Calculated properties

VSeCl (C2/m), at the lattice parameters of VSCl by TM => net magnetization 0.14 Bohr magnetons per atom
LiRhF$_{4}$ (Cmmm) by HSE (remark: doubtful: two programs disagree under PBEsol) => longest F bond length in the first coordination shell 2.240 angstrom
GeAs2Te4 (R-3m), +2.4% biaxial strain in the (0001) plane by rVV10 (remark: doubtful) => E$_{strain}$ 7.813 meV atom⁻¹
BaIr$_{2}$Ni (R3m) by GGA-PBEsol (remark: without LO-TO splitting) => highest-frequency Γ mode without LO–TO splitting 241 cm-1